Computed values

* trigonal NaBaAgH4 (P3m1): r2SCAN meta-GGA ΔEf -0.3 eV atom⁻¹
* rhombohedral La9Al5S21 (R3): HSE06 hybrid DFT theoretical Eg^SOC 3.34 eV, theoretical density 4.18 g/cm^3, E_compound − E_competing phases -12 meV/atom
* tetragonal elemental tantalum (P42/mnm), (201) facet: r2SCAN meta-GGA E_vac − EF 4.0 eV [lab value: Ta (bcc, Im-3m): work function 4.13 eV (photoelectric)]
* cubic V3Ga2C (P4132), Cl_i: r2SCAN meta-GGA (remark: with one C atom pushed out of its site, with the framework broken) Cl binding energy (one added atom) -5.17 eV
* trigonal BaAl2Ti2O8 (P-3): r2SCAN meta-GGA bulk modulus B0 77 GPa
* triclinic Mo11NiSi24 (P1): r2SCAN meta-GGA atomic volume 13 Å³/atom
* monoclinic CuMnGaS3 (Cm): r2SCAN+rVV10 largest local moment 4.09 μ_B, volume magnetization μ0M 0.00 T, E(lowest non-FM order) − E(FM) -70 meV per magnetic atom
* orthorhombic Gd2AgSi3 (Fddd): r2SCAN+rVV10 shear modulus G 65 GPa, modulus of elasticity in tension 160 GPa
* orthorhombic Ti2PdCu2 (Immm), (110) facet, slab: large: BEEF-vdW, on RPBE's structures adsorption energy ΔE_ads of CO calculated with the BEEF-vdW functional -2.00 eV
* tetragonal CaAg8Zn15Ga8S32 (I-4): r2SCANh ΔEf -0.9 eV atom⁻¹
* orthorhombic silicon(II) sulfide (Cmc21): r2SCAN+D4 bulk modulus B0 30 GPa
* tetragonal AgCuZnGeTe4 (I-4): r2SCAN meta-GGA lowest formation energy of an AB + BA antisite defect pair -0.03 eV
* Ba8HfW16O51(TeO3)7 (Cm): r2SCAN meta-GGA ΔEf -2.4 eV atom⁻¹
* CaHf15Ti16Al16 (P-3m1): r2SCAN meta-GGA (remark: the magnetic order is undecided) net magnetic moment μ 0.0 μB per atom
* TiPd3In (P4/mmm): r2SCAN meta-GGA atomic volume 16 Å³/atom
* monoclinic BiInO4 (P2/c), carriers: electrons: HSE06 with spin-orbit coupling where it matters, over all directions effective mass of electrons 0.17 m_e
* orthorhombic La2Pd4Ga3 (Cmce), (101) facet: r2SCAN meta-GGA E_vac − EF 3.8 eV
* Sr3Ga2O6 (I4/mmm): r2SCAN+U shear modulus G 61 GPa, modulus of elasticity in tension 158 GPa
* cubic barium metastannate, start: r²SCAN: G0W0 from r2SCAN minimum direct band gap Eg (G0W0 on r2SCAN) 3.57 eV, difference between the direct and fundamental band gaps (G0W0 from r2SCAN) 0.46 eV [lab value: smallest direct gap 3.5 eV (cubic perovskite, approximate)]
* L12 TiZn3, (100) facet: r2SCAN meta-GGA surface energy σ 1.6 J/m²
* orthorhombic SmIr2B2 (Fddd): r2SCAN meta-GGA atomic volume 15 Å³/atom
* trigonal LiNiSb2 (P-3m1), (10-11) facet, treated as non-magnetic: r2SCAN meta-GGA E_vac − EF 4.0 eV
* rhombohedral Rb2Pd3PtO6 (R-3m): HSE06 hybrid DFT theoretical Eg^dir 2.96 eV
* cubic Ca2Pt6B (Fm-3m): r2SCAN meta-GGA theoretical density 14.64 g/cm^3, atomization energy per atom 5.74 eV atom⁻¹, density of states at the Fermi level 0.45 per eV per atom